Fe2Al (P-3m1)
functional: v2-sregTM
calculated bandgap: 0.00 eV

Cs2CaCdI6, (10-10) film, about 7 Å thick, with Cl for the outermost I
functional: PBEsol
ionisation energy: 5.41 eV

Fe1 Ga1 Ir1 Ti1(110) (F$\bar{4}$3m, no. 216), 8.4-Å-thick slab
functional: PBEsol
workfunction: 4.65 eV

Y2Ga4ScAlN8 (Amm2)
functional: N12
photon energy at which the absorption coefficient reaches 10 μm⁻¹: 3.241 eV
reflectivity R(λ = 589 nm): 23.14 %
real part of the complex refractive index at 589 nm: 2.854
imaginary part of the refractive index at 589 nm: 0.024
real part of the complex refractive index at 193 nm: 1.966
imaginary part of the refractive index at 193 nm: 2.012